r²SCAN+rVV10 predicts that a surface Si atom (bonded to Si and 3 Ti, and to N of the adsorbate; 0.1 Å above the adsorbate-free surface's top heavy atom) beside intact adsorbed SiH2(NHtBu)2 on TiSi2(001) (Strukturbericht C54, clean surface) (coverage = 0.64/nm2) (remark: the thin slab distorts; the surface is metastable, as it has a lower form; at best metastable, as a reacted form is lower) has a length of the Si–Si bond of 2.39 angstrom, a shortest Si–Ti bond of 2.54 angstrom, a maximum Si–Ti bond length of 2.72 angstrom and a Si(surface)-N(adsorbate) bond distance of 2.05 angstrom.